{"compound": "MoV2N3", "space_group": "No. 155", "method": "r2SCAN", "electronic density of states near the Fermi level (within about 0.2 eV) [states/eV per atom]": 0.403}
{"compound": "NiAuSn", "space_group": "I4/mmm", "method": "LDA", "electronic density of states near the Fermi level (within about 0.2 eV) [states/eV per atom]": 0.655}
{"compound": "Ga3PtLa2", "space_group": "No. 44", "method": "r2SCAN", "electronic density of states near the Fermi level (within about 0.2 eV) [states/eV per atom]": 0.679}
{"compound": "Hg2Cu3S3Te2", "space_group": "R3m", "method": "vdW-DF3-opt1", "electronic density of states near the Fermi level (within about 0.2 eV) [states/eV per atom]": 0.585}
{"compound": "MgScZr2C", "space_group": "P4/mmm", "method": "SCAN", "electronic density of states near the Fermi level (within about 0.2 eV) [states/eV per atom]": 0.506}
{"compound": "HfPtGe2", "space_group": "P4/nmm", "method": "mBEEF", "electronic density of states near the Fermi level (within about 0.2 eV) [states/eV per atom]": 0.465}
{"compound": "ZrHf3C2N2", "space_group": "No. 123", "method": "r2SCAN+SOC", "electronic density of states near the Fermi level (within about 0.2 eV) [states/eV per atom]": 0.208}
{"compound": "2H-niobium disulfide", "system": "biaxially strained by +1.2% in the (0001) plane", "method": "LDA", "electronic density of states near the Fermi level (within about 0.2 eV) [states/eV per atom]": 0.898, "strain-induced change in total energy [meV per atom]": 3.763, "direction-averaged in-plane stress σip (positive for tension) [GPa]": 3.005}
{"compound": "W3TaCN3", "space_group": "No. 25", "system": "same cell size and shape as VW3CN3", "method": "HSE06", "electronic density of states near the Fermi level (within about 0.2 eV) [states/eV per atom]": 0.297}
{"compound": "PdCr2", "space_group": "No. 129", "system": "at 2 GPa", "method": "r2SCAN+rVV10+SOC", "electronic density of states near the Fermi level (within about 0.2 eV) [states/eV per atom]": 0.897}
{"compound": "CaBi2", "space_group": "P21/m", "system": "on the lattice of CaSb2", "method": "AM05", "electronic density of states near the Fermi level (within about 0.2 eV) [states/eV per atom]": 0.315}
{"compound": "ZnYSr", "space_group": "No. 129", "method": "PBEsol", "electronic density of states near the Fermi level (within about 0.2 eV) [states/eV per atom]": 1.231, "isotropic shear modulus μ (Hill approximation) [GPa]": 14.40, "E_VRH [GPa]": 37.37, "stiffness matrix element C11 [GPa]": 49.35, "stiffness matrix element C12 [GPa]": 18.51, "stiffness matrix element C13 [GPa]": 22.98}
{"compound": "PdNb2C", "space_group": "No. 166", "method": "LAK", "electronic density of states near the Fermi level (within about 0.2 eV) [states/eV per atom]": 0.650, "avg. Fermi velocity vF [10⁵ m/s]": 4.319}
{"compound": "Sn4N", "space_group": "No. 65", "method": "LDA", "electronic density of states near the Fermi level (within about 0.2 eV) [states/eV per atom]": 0.455}
{"compound": "WNbS2Te2", "space_group": "No. 187", "system": "same cell size and shape as TiWS2Te2", "method": "rVV10", "electronic density of states near the Fermi level (within about 0.2 eV) [states/eV per atom]": 0.832}
{"compound": "Nb4C2SeSTe2", "space_group": "Cm", "system": "+1% biaxial strain in the (100) plane", "method": "vdW-DF-C09", "remark": "doubtful", "electronic density of states near the Fermi level (within about 0.2 eV) [states/eV per atom]": 0.188}